DFT results

Crystal & Symmetry & Functional & Energy of formation [eV/atom] & experiment \\
\hline
Pd4Cu & No. 139 & r²SCAN & -0.04 & - \\
Fe4Zn9 & I-43m & r²SCAN & -0.03 & - \\
Ga3O3N & R-3m & r2SCAN+rVV10 & -1.70 & - \\
CaLaMnNbO6 & P21 & r²SCAN & -3.11 & - \\
Sr6ScGa(BO3)6 & No. 148 & r2SCANh & -3.06 & - \\
ZnGa2GeN4 & Pmn21 & r²SCAN & -0.50 & - \\
B3 AlAs & - & GGA-PBEsol & -0.44 & formation enthalpy -29 kcal/mol \\
Ag2GeTeS2 & Cc & r²SCAN & -0.20 & - \\